Computed values

| Compound | Symmetry | Theory | 4d-projected electron count per Pd site in the occupied bands | Centroid of the occupied Pd 4d PDOS (EF = 0) [eV] | 3d-projected electron count per Zn site in the occupied bands | Centroid of the occupied Zn 3d PDOS (EF = 0) [eV] |
|---|---|---|---|---|---|---|
| Sr4PdZn | C2/c | r²SCAN | 9.7 | -2.70 | 10 | -7.29 |